With DFT (PBEsol), we obtain for a neutral Hf antisite on the Zr site (site 2 of 3) in HfZr$_3$NbN$_5$ (hafnium zirconium niobium nitride) (I4mm, no. 107) (50-atom simulation cell) (remark: doubtful) a D(E) averaged from about 0.4 eV below to about 0.4 eV above E$_F$ of 0.357 states/eV per atom.
Calculations on a neutral Rh vacancy (site 1 of 3) in Ti4Rh5Cu (P4/mmm) (40-atom cell) with DFT (r2SCAN) yield an average outward relaxation of the first-neighbor shell around the defect of -0.037 Å and a max. displacement of host atoms of 0.063 Å.
With DFT (LDA), we obtain for a (010) film of In5Ge (about 8 Å thick, with Ga for the outermost In) a WF of 4.39 eV.
Calculations on Mo$_5$Ir$_4$Rh intermetallic (P4/mmm, no. 123) with hybrid DFT (HSE06) yield a computed energy gap of 0.00 eV.